compound & symmetry & case & method & remark & result \\
\hline
alpha-Al2O3 & R-3c & La on Al's site next to Mg on Al's site, in its lowest form at each charge & DD-r²SCAN & the supercell may bias an open shell's anisotropy; not checked against measurements & P$_{min}$ (q = 0), lowest principal value of the elastic dipole tensor P$_{ij}$ (P > 0 for expansion) 27.4 eV; intermediate principal elastic dipole component, charge 0 (sign convention: positive = expansive) 38.2 eV; maximum eigenvalue of the elastic dipole tensor P$_{ij}$ for q = 0 (positive = expansive) 45.9 eV \\
wurtzite aluminum nitride & - & H-Ca pair (H$_{\mathrm{i}}$–Ca$_{\mathrm{Al}}$), global-minimum configuration found for each charge state & hybrid DFT (HSE06) & not checked against measurements & lowest principal value of the force dipole tensor at defect charge q = +1, Fermi level at the top of the valence band (positive when it dilates the crystal) 16.2 eV; intermediate principal value of the elastic dipole tensor (positive = expansive) for charge state +1, Fermi level at the VBM 16.4 eV; largest principal value of the elastic dipole tensor in charge state +1 with the Fermi level at the VBM (positive for lattice expansion) 21.9 eV \\